Computed values

Cd6S5Se in P-4m2
functional: Stillinger-Weber (force field)
minimum optical phonon frequency ω_min at the Γ point (imaginary modes negative): 54.84 cm-1

AsZrN2Cl in I-4m2
functional: SevenNet-l3i5 (machine-learned potential)
maximum zone-centre vibrational frequency of the computational cell: 730.5 cm-1

BaB6 in Pm-3m
functional: r2SCAN
calculated density: 4.320 g cm⁻³
average nearest-neighbor distance ⟨dNN⟩: 1.954 angstrom
unit cell dimension a: 4.267 angstrom
Ba-site bond length averaged over the 24 nearest neighbours: 3.143 angstrom
expt.: density 4.39 g/cm³, a = 4.28 Å (CaB6 type, X-ray diffraction)

Sr2HfSnO6 in P4/mmm
functional: PBEsol
CBM effective mass: 0.32 m0